Simulation summary

| Crystal | Symmetry | Case | Functional | Result |
|---|---|---|---|---|
| Ag3Mg2Sc | P4/mmm, No. 123 | - | r2SCAN | computed band gap 0.0 eV |
| CoNiTa4 | I422, No. 97 | +0.5% uniaxial strain along [001] | EAM (force field) | lowest optical phonon at the zone centre (negative if imaginary) 70.82 cm⁻¹ |